Computed values

| compound | symmetry | system | method | result |
|---|---|---|---|---|
| CoFe | - | (110) slab, about 10 Å thick, with titanium in place of the outermost iron | DFT-PBEsol | work function Φ 4.3 eV |
| HfZr4 | P-6m2 | neutral Zr-on-Hf antisite, 40-atom cell, Hf-rich | SevenNet-l3i5 (machine-learned potential) | E_form 0.0 eV |